First-principles data

missing O atom with H added, near the boundary of amorphous Al2O3 on amorphous InGaZn4O7, 6.4 Å into the amorphous InGaZn4O7 from interface 1 by TASK (remark: one site in one model; shallow levels aren't counted; the passivant doesn't stay bonded at the defect; includes a wider rearrangement of the stack) → stable charge state at the a-InGaZn4O7 VBM 3 e, stable charge state at the CBM of amorphous InGaZn4O7 1 e
Ga on Hf's site near the interface of amorphous HfO2 on amorphous InGaZn4O7, 3.8 Å into the amorphous HfO2 from interface 1, at a site bonded to 7 O by hybrid DFT (HSE06) (remark: one site in one model; shallow levels aren't counted; includes a wider rearrangement of the stack; its depth differs with its charge) → stable charge state at the a-InGaZn4O7 VBM 1 e, stable charge state at the CBM of amorphous InGaZn4O7 -1 e